Simulation summary

Calculations on Ba₄Pt₂HfTiO₁₂ (space group P-3m1) with r2SCAN+rVV10 yield a formation energy of -2.7 eV per atom.
Calculations on Ge₂₆Te₃Se (space group Pm) with r2SCAN+rVV10 yield a formation energy of 0.0 eV per atom.
With r2SCAN+rVV10, we obtain for Ge₂TeI₂ (space group R-3m) a formation energy of -0.2 eV per atom.
Calculations on Ti2Ta2C2Bi (space group P63/mmc) with r²SCAN yield a formation energy of -0.6 eV per atom.
With r2SCAN+rVV10, we obtain for SnTa₂SeS₄ (space group P-1) a formation energy of -1.0 eV per atom.
With r²SCAN, we obtain for LaTa₃O₉ (space group P2₁/m) a formation energy of -3.3 eV per atom.
With r²SCAN, we obtain for KNa₄CuP₂ (space group R-3m) a formation energy of -0.5 eV per atom.
With r²SCAN, we obtain for PrNi₂Sb₂ (space group P4/nmm) a formation energy of -0.7 eV per atom.
With r²SCAN, we obtain for KY6Si7 (space group Cmcm) a formation energy of -0.8 eV per atom.
Calculations on PrRu2Si2 (space group I4/mmm) with r²SCAN yield a formation energy of -0.9 eV per atom.
Calculations on ScZrCoNi2ZnSb3 (space group P3m1) with r2SCAN+rVV10 yield a formation energy of -0.6 eV per atom.
Calculations on BaLa4Au4 (space group Immm) with r²SCAN yield a formation energy of -0.8 eV per atom.
Calculations on GeSb2Te4 (space group R3m) with r2SCAN+rVV10 yield a formation energy of -0.1 eV per atom. In the lab, GeSb2Te4 (phase not stated) shows a formation enthalpy of -92 kJ/mol, or -0.136 eV/atom.
Calculations on Rh2ZrSn (space group I4/mmm) with r²SCAN yield a formation energy of -0.8 eV per atom.
Calculations on Ge2As2Te5 (space group P63mc) with rev-vdW-DF2 yield a formation energy of 0.0 eV per atom.
With r2SCAN+U, we obtain for B-site ordered inverse spinel NFO (space group P4₁22) a formation energy of -1.6 eV per atom. In the lab, NiFe2O4 (Fd-3m) shows a formation enthalpy of -1084 kJ/mol (298 K).
With r²SCAN, we obtain for Ac₃Cu₄Si₄ (space group Immm) a formation energy of -0.5 eV per atom.
Calculations on CaLu₃BiSi₃O₁₃ (space group P-3) with r²SCAN yield a formation energy of -3.2 eV per atom.
With r2SCAN+rVV10, we obtain for Sr₃Po₂Br₂ (space group R-3m) a formation energy of -2.0 eV per atom.
With r²SCAN, we obtain for MgAl₂GeO₆ (space group R3) a formation energy of -2.8 eV per atom.
With r²SCAN, we obtain for NiPt₄Cu (space group P3m1) a formation energy of -0.1 eV per atom.
Calculations on Ti₄WGe₅Sb₅ (space group Fmmm) with r²SCAN yield a formation energy of -0.2 eV per atom.
With r²SCAN, we obtain for LuMg2SbO6 (space group R-3) a formation energy of -2.7 eV per atom.
Calculations on lead monoxide (PbO) (space group Ibam) with r2SCAN+rVV10 yield a formation energy of -1.3 eV per atom. Experimentally, PbO (litharge, P4/nmm) has a formation enthalpy of -217.3 kJ/mol, or -1.126 eV/atom (298 K).
Calculations on Y₄Ga₂O₉ (space group P2₁/c) with HSE06 yield a formation energy of -3.1 eV per atom.
With r²SCAN, we obtain for Cu₂CdTiO₄ (space group I-42m) a formation energy of -1.6 eV per atom.
With r²SCAN, we obtain for Ba3SrZr2Nb2O12 (space group P-3) a formation energy of -3.2 eV per atom.
Calculations on Heusler Cu2HfAl (space group Fm-3m) with r²SCAN yield a formation energy of -0.4 eV per atom.
Calculations on Hf2SiSe2 (space group R-3m) with r²SCAN yield a formation energy of -1.1 eV per atom.
With r²SCAN, we obtain for Sr₃(BO₃)As (space group P6₃/mmc) a formation energy of -2.6 eV per atom.
With r2SCAN+rVV10, we obtain for Sr₄Bi₂ScInO₁₂ (space group P-1) a formation energy of -2.5 eV per atom.
With r²SCAN, we obtain for W₂Al₃Si (space group C222₁) a formation energy of -0.2 eV per atom.